Calculated properties

YHf$_{2}$F$_{11}$ [Ibam] by r2SCAN meta-GGA => F a-axis RMS displacement at 298 K 0.111 Å, rms displacement of F along the b axis at 298 K 0.121 Å, root-mean-square displacement of fluorine along the c axis at 298 K 0.153 Å
HoAsSe [Pnma] by r2SCAN meta-GGA => Ho a-axis RMS displacement at 298 K 0.083 Å, rms displacement of Ho along the b axis at 298 K 0.072 Å, root-mean-square displacement of holmium along the c axis at 298 K 0.072 Å, As a-axis RMS displacement at 298 K 0.084 Å, rms displacement of As along the b axis at 298 K 0.083 Å, root-mean-square displacement of arsenic along the c axis at 298 K 0.080 Å
beta-lanthanum scandium borate by r2SCAN meta-GGA => root-mean-square displacement of lanthanum along the c axis at 298 K 0.092 Å, 298 K rms displacement ⟨u_⊥c²⟩^(1/2) of lanthanum atoms 0.096 Å, root-mean-square displacement of scandium along the c axis at 298 K 0.081 Å, 298 K rms displacement ⟨u_⊥c²⟩^(1/2) of scandium atoms 0.069 Å, root-mean-square displacement of boron along the c axis at 298 K 0.090 Å, 298 K rms displacement ⟨u_⊥c²⟩^(1/2) of boron atoms 0.074 Å
BaZr(BO3)2 [R-3c] by r2SCAN meta-GGA => root-mean-square displacement of barium along the c axis at 298 K 0.106 Å, 298 K rms displacement ⟨u_⊥c²⟩^(1/2) of barium atoms 0.099 Å, root-mean-square displacement of zirconium along the c axis at 298 K 0.089 Å, 298 K rms displacement ⟨u_⊥c²⟩^(1/2) of zirconium atoms 0.069 Å, root-mean-square displacement of boron along the c axis at 298 K 0.094 Å, 298 K rms displacement ⟨u_⊥c²⟩^(1/2) of boron atoms 0.081 Å
NbSn$_{2}$ [Fddd] by r2SCAN meta-GGA => Nb a-axis RMS displacement at 298 K 0.067 Å, rms displacement of Nb along the b axis at 298 K 0.064 Å, root-mean-square displacement of niobium along the c axis at 298 K 0.066 Å, Sn a-axis RMS displacement at 298 K 0.094 Å, rms displacement of Sn along the b axis at 298 K 0.096 Å, root-mean-square displacement of tin along the c axis at 298 K 0.124 Å
La$_{2}$HfSe$_{5}$ [Pnma] by r2SCAN meta-GGA => La a-axis RMS displacement at 298 K 0.099 Å, rms displacement of La along the b axis at 298 K 0.080 Å, root-mean-square displacement of lanthanum along the c axis at 298 K 0.094 Å, Hf a-axis RMS displacement at 298 K 0.084 Å, rms displacement of Hf along the b axis at 298 K 0.084 Å, root-mean-square displacement of hafnium along the c axis at 298 K 0.080 Å
Cs$_{2}$KAs [P6$_{3}$/mmc] by r2SCAN+rVV10 => root-mean-square displacement of cesium along the c axis at 298 K 0.172 Å, 298 K rms displacement ⟨u_⊥c²⟩^(1/2) of cesium atoms 0.200 Å, root-mean-square displacement of potassium along the c axis at 298 K 0.262 Å, 298 K rms displacement ⟨u_⊥c²⟩^(1/2) of potassium atoms 0.164 Å, root-mean-square displacement of arsenic along the c axis at 298 K 0.167 Å, 298 K rms displacement ⟨u_⊥c²⟩^(1/2) of arsenic atoms 0.151 Å
K$_{2}$PdBrCl$_{3}$ [Amm2] by r2SCAN+rVV10 => Br a-axis RMS displacement at 298 K 0.177 Å, rms displacement of Br along the b axis at 298 K 0.143 Å, root-mean-square displacement of bromine along the c axis at 298 K 0.139 Å, Cl a-axis RMS displacement at 298 K 0.175 Å, rms displacement of Cl along the b axis at 298 K 0.137 Å, root-mean-square displacement of chlorine along the c axis at 298 K 0.144 Å
Ba$_{3}$CaIr$_{2}$O$_{9}$ [P$\bar{3}$m1] by r2SCAN meta-GGA => root-mean-square displacement of barium along the c axis at 298 K 0.083 Å, 298 K rms displacement ⟨u_⊥c²⟩^(1/2) of barium atoms 0.081 Å, root-mean-square displacement of calcium along the c axis at 298 K 0.064 Å, 298 K rms displacement ⟨u_⊥c²⟩^(1/2) of calcium atoms 0.065 Å, root-mean-square displacement of iridium along the c axis at 298 K 0.051 Å, 298 K rms displacement ⟨u_⊥c²⟩^(1/2) of iridium atoms 0.052 Å
Ca$_{2}$SeS [P4/mmm] by r2SCAN meta-GGA => root-mean-square displacement of calcium along the c axis at 298 K 0.095 Å, 298 K rms displacement ⟨u_⊥c²⟩^(1/2) of calcium atoms 0.094 Å, root-mean-square displacement of selenium along the c axis at 298 K 0.085 Å, 298 K rms displacement ⟨u_⊥c²⟩^(1/2) of selenium atoms 0.085 Å, root-mean-square displacement of sulfur along the c axis at 298 K 0.091 Å, 298 K rms displacement ⟨u_⊥c²⟩^(1/2) of sulfur atoms 0.092 Å
SrCuSbOSe$_{2}$ [P2$_{1}$/m] by r2SCAN meta-GGA => Sr a-axis RMS displacement at 298 K 0.105 Å, rms displacement of Sr along the b axis at 298 K 0.092 Å, root-mean-square displacement of strontium along the c axis at 298 K 0.109 Å, Cu a-axis RMS displacement at 298 K 0.134 Å, rms displacement of Cu along the b axis at 298 K 0.138 Å, root-mean-square displacement of copper along the c axis at 298 K 0.133 Å
AgIn$_{3}$P$_{2}$Se$_{2}$ [P$\bar{4}$m2] by r2SCAN+rVV10 => root-mean-square displacement of selenium along the c axis at 298 K 0.118 Å, 298 K rms displacement ⟨u_⊥c²⟩^(1/2) of selenium atoms 0.151 Å
SrNbO$_{3}$ [Pnma] by r2SCAN meta-GGA => O a-axis RMS displacement at 298 K 0.087 Å, rms displacement of O along the b axis at 298 K 0.087 Å, root-mean-square displacement of oxygen along the c axis at 298 K 0.085 Å
Li2Fe3SnO8 [Cc] by r2SCAN+U => Sn a-axis RMS displacement at 298 K 0.064 Å, rms displacement of Sn along the b axis at 298 K 0.061 Å, root-mean-square displacement of tin along the c axis at 298 K 0.056 Å, O a-axis RMS displacement at 298 K 0.076 Å, rms displacement of O along the b axis at 298 K 0.074 Å, root-mean-square displacement of oxygen along the c axis at 298 K 0.075 Å
Cs$_{2}$NaMnF$_{6}$ [I4/mmm] by r2SCAN+U => root-mean-square displacement of fluorine along the c axis at 298 K 0.119 Å, 298 K rms displacement ⟨u_⊥c²⟩^(1/2) of fluorine atoms 0.124 Å
La5Mo2O12 [P1] by r2SCAN+U => La a-axis RMS displacement at 298 K 0.072 Å, rms displacement of La along the b axis at 298 K 0.069 Å, root-mean-square displacement of lanthanum along the c axis at 298 K 0.071 Å, Mo a-axis RMS displacement at 298 K 0.072 Å, rms displacement of Mo along the b axis at 298 K 0.063 Å, root-mean-square displacement of molybdenum along the c axis at 298 K 0.068 Å